Compound, System, Theory, Remark, Ga 1s XPS binding energy shift (initial-state approximation) referenced to the mean of all Ga sites in the defect-free film [eV], "ΔEB(Ga 1s, initial state) with respect to the same site in the defect-free cell [eV]"
amorphous InGaZnO4, "Ga atom (bonded to 4 O; 3.45 Å from the defect) at interstitial H (charge -1; as a hydroxyl; nearest metals Zn at 2.4 Å, Ga at 2.4 Å, Zn at 2.7 Å, In at 3.1 Å and In at 3.3 Å)", r2SCAN, "not checked against measurements; a learned potential made the glass; metals trap two of the electrons, and in HSE06 such forms are almost never as stable as charge +1; includes a lasting rearrangement of the glass; without the cell's charged background, about 0.2 eV higher per unit of positive charge; with the core hole its sign may differ", -0.10, -0.24